Q: What does SevenNet-l3i5 (machine-learned potential) give for Ga1 Mg1 N1 (space group P4/nmm, #129)?
A: The bulk modulus K is 72 GPa.

Q: What does GGA-PBE give for the Au4 Cr1(110) surface (space group I4/m, #87) (9.2 Å thin film)?
A: The density of states within about 0.2 eV of the Fermi energy is 0.488 states/eV per atom, the spin polarisation near the Fermi level is 37.76 % and the maximum local spin moment is 3.398 μ_B.